Simulation summary

compound & space group & case & functional & remark & result \\
\hline
wurtzite GaN & P63mc & As on N's site next to Li on Ga's site, charge +1, spin 1/2, about C1 symmetry, nucleus: N with 1 Li at 1.89 Å and 3 Ga at 1.90 to 1.93 Å, 2.75 Å from the atom with the most spin & r2SCAN on HSE06 geometries & a lower, rearranged state exists; in a test radical the isotropic part was over 25% off the all-electron value & isotropic ¹⁴N hfcc 27.7 MHz; ¹⁴N anisotropic hyperfine constant b (A∥ = a + 2b) 8.21 MHz \\
AlN & - & Ge$_{\mathrm{Al}}$–Ge$_{\mathrm{Al}}$ complex, charge +1, spin 1/2, about Cs symmetry, nucleus: N with 2 Ge at 1.82 to 2.20 Å and 2 Al at 1.87 Å, 2.2 Å from the atom with the most spin & DD-PBE0 on HSE06 geometries & this charge is never the stable one & isotropic ¹⁴N hfcc 118 MHz; ¹⁴N anisotropic hyperfine constant b (A∥ = a + 2b) 9.81 MHz; ¹⁴N quadrupole coupling constant e²qQ/h 1.54 MHz; ∫(ρ↑ − ρ↓) dV over the atom's Voronoi cell 0.226 electrons \\